First-principles data

Crystal	Symmetry	Theory	Least pitch of two waveguides at 1550 nm [nm]
Hg3Mo8Se16	R-3m	MPB, on r2SCAN+rVV10 with the gap of HSE06	868